DFT-r2SCAN predicts that Pt2AlO4 in Fd-3m (on the lattice of Ni2AlO4) has a density of states within about 0.4 eV of the Fermi level of 0.756 states/eV per atom.